First-principles data

| Crystal | Space group | System | Theory | Result |
|---|---|---|---|---|
| Sb$_4$S$_3$SeTe$_2$ | - | nanosheet, uniaxial strain of +1% parallel to the shortest primitive vector | PBEsol | length of lattice vector a 4.055 Å; b 6.923 Å; average nearest-neighbor distance ⟨d$_{NN}$⟩ 2.766 Å; vertical distance between the top and bottom atoms 6.920 Å; distance from selenium to the closest atom in its first coordination shell 2.778 Å; maximum first-shell bond length around selenium 2.802 Å |
| NiPd$_2$PtGe$_4$ | Pm, No. 6 | (001)-plane biaxial strain: -0.75% | PBE | length of lattice vector a 5.676 Å; b 3.606 Å; cell length c 6.218 Å; crystal density 9.878 g/cc; average nearest-neighbor distance ⟨d$_{NN}$⟩ 2.468 Å; distance from nickel to the closest atom in its first coordination shell 2.439 Å |
| CoNdB$_2$ | Pmn2$_1$, No. 31 | - | PET-OMat-S (machine-learned potential) | lowest optical phonon frequency at Γ (imaginary shown as negative) 33.71 1/cm |
| HgCdSTe | Pmm2, No. 25 | (001)-plane biaxial strain: -1% | r2SCAN | length of lattice vector a 4.385 Å; b 4.390 Å; cell length c 6.275 Å; crystal density 6.497 g/cc; average nearest-neighbor distance ⟨d$_{NN}$⟩ 2.644 Å; distance from cadmium to the closest atom in its first coordination shell 2.578 Å |